* CoPt8 in I4/mmm, (100) surface, 4.1 Å film: vdW-DF2 theoretical band gap 0.00 eV
* IrSbP in P21/c: TASK theoretical direct band gap 1.251 eV
* In2Ga5P7 in Cm, Cd substituting for In (site 2 of 2), 1 in 4: r2SCAN (remark: doubtful) substitution energy E_sub 1.06 eV
* Ba-Au-Ga compound BaAuGa2, (001) surface slab, slab thickness of about 14 Å, indexed in the ordered cell, Ga atoms nearest the surface replaced with In: PBEsol ⟨dNN⟩ 2.833 Å, thickness between the outermost atoms 13.80 Å, distance from a substituted site to the nearest host atom in the film 2.810 Å
* Ba4Ir3RhSb4F4 in I-42m, tetragonal: LDA DOS near EF (about ±0.4 eV) 0.502 states/eV per atom
* tungsten molybdenum nitride W2MoN3 in P-6m2, hexagonal: r2SCAN DOS near EF (about ±0.4 eV) 0.509 states/eV per atom
* Pb3S2Se (1 0 0) in P2_1/m, monoclinic, 14.6-Å-thick slab: HSE12s ionization potential (IP) 5.02 eV
* Ru-Ir-Co compound RuIrCo3 in Imm2, orthorhombic, (0 1 0) slab, 3.5-Å-thick slab: PBEsol+DMFT maximum dynamically screened moment of a d shell in the paramagnetic state 1.161 μB, highest instantaneous on-site magnetic moment of the d electrons 1.737 μB, quasiparticle mass renormalization 2.807
* Ag-Pt-Au-Al compound Ag3PtAu4Al8 in P1, triclinic: HSE06 (remark: doubtful) DOS near EF (about ±0.4 eV) 0.184 states/eV per atom
* cobalt nickel silicide Co3Ni2Si5 in P4/mmm, tetragonal: HISS DOS near EF (about ±0.2 eV) 0.322 states/eV per atom
* Hf-Ta-Fe compound HfTaFe4 in F-43m, cubic: HSE06 elastic modulus C44 89.24 GPa, largest local magnetic moment (spin contribution) 3.021 μB, ν_VRH 0.252
* Pt-Ni-Cu compound Pt4NiCu5 in C2/m, monoclinic: r2SCAN DOS near EF (about ±0.2 eV) 0.593 states/eV per atom, spin polarisation in the vicinity of the Fermi level -29.75 %, largest local magnetic moment (spin contribution) 0.935 μB
* Fe2Pd3Ni3 in Pmmm: r2SCAN lattice constant a 3.659 Å, unit-cell edge length b 3.742 Å, c 7.416 Å
* scandium zinc selenide Sc6ZnSe5 in C2/m, monoclinic: PBEsol DOS near EF (about ±0.4 eV) 0.451 states/eV per atom, isotropic shear modulus μ (Hill approximation) 49.15 GPa, Young's modulus (Voigt–Reuss–Hill average) 123.6 GPa, ν_VRH 0.258, aggregate compressional wave velocity VP 5.412 km/s, vt (polycrystal) 3.092 km/s
* TiNbMoZn in P4mm, (110) surface, 6.9 Å film: r2SCAN E_vac − EF 4.58 eV
* hexagonal close-packed Ba (0001), 10.7-Å-thick slab: r2SCAN+D3(BJ) DOS near EF (about ±0.2 eV) 2.073 states/eV per atom
* Sr2HFCl2 in P-4m2, tetragonal, Br incorporated on the Cl sublattice, 1/16 substitution: PET-MAD-S 1.6 (machine-learned potential) substitution energy E_sub 0.54 eV
* potassium indium oxide KInO2 in P6_3/mmc, hexagonal, (11-20) slab, 8.3-Å-thick slab: PBEsol theoretical band gap 1.82 eV
* AlSiS3 in P-31m, trigonal: HSE06 mass density 2.614 g/cm^3, ⟨dNN⟩ 2.202 Å, lattice constant a 5.959 Å, c 6.248 Å, average nearest-neighbor distance for sulfur atoms 2.151 Å
* vanadium cobalt arsenide VCoAs in Pnma, orthorhombic, Hf incorporated on the vanadium sublattice, 1/8 substitution: r2SCAN (remark: doubtful) DOS near EF (about ±0.4 eV) 0.532 states/eV per atom, spin polarisation in the vicinity of the Fermi level 33.39 %, total magnetization of the cell 6.93 μB, largest local magnetic moment (spin contribution) 1.674 μB
* potassium sodium platinum telluride KNaPtTe2 in Cmc2_1, orthorhombic: HSE06 theoretical largest energy gap near the Fermi level 1.691 eV, theoretical ε(lowest unoccupied) − ε(highest occupied) 1.691 eV
* Y2Pd6Sb3 in P31m, Sn substituting for Sb, 1 in 9: BLYP DOS near EF (about ±0.4 eV) 0.444 states/eV per atom
* zirconium vanadium silicide Zr2VSi2 in P4/mbm, tetragonal, (1 0 0) slab, 9.9-Å-thick slab: SOGGA DOS near EF (about ±0.2 eV) 0.782 states/eV per atom, spin polarisation in the vicinity of the Fermi level -9.14 %, largest local magnetic moment (spin contribution) 1.729 μB
* Y-Ru-Cu compound Y8RuCu2, (110) surface slab, slab thickness of about 10 Å, indexed in the ordered cell, Y atoms nearest the surface replaced with Gd: PBEsol ⟨dNN⟩ 2.736 Å, thickness between the outermost atoms 9.008 Å, distance from a substituted site to the nearest host atom in the film 2.587 Å